[HSE06] Pb₄CdS₃Se₂(11-20) slab (R3m, #160), 8.3 Å thin film: EA = 3.04 eV